Computed values

formula  symmetry  theory  result
AlPt2Li  No. 139  r2SCAN  field gradient Vzz (Pt) 16.5 ×10²¹ V/m²; field gradient's asymmetry (Pt) 0.00
Zn2OsCl8  P-1  r²SCAN+rVV10 shifted to the HSE06 gap  computed onset above band gap 0.02 eV; onset of direct absorption at 10 per μm 1.74 eV; direct absorption at 589 nm 0.31 per μm; efficiency of an ideal solar cell 0.5 μm thick by direct absorption 22.7 %
Ir2Mg3La  No. 12  r2SCAN  field gradient Vzz (La) 4.30 ×10²¹ V/m²; field gradient's asymmetry (La) 0.76; quadrupole coupling size (La) 21.4 MHz; highest NQR line (La) 4.30 MHz
LaPdIrO6  P-31c  r2SCAN  field gradient Vzz (Ir) -27.5 ×10²¹ V/m²; field gradient's asymmetry (Ir) 0.00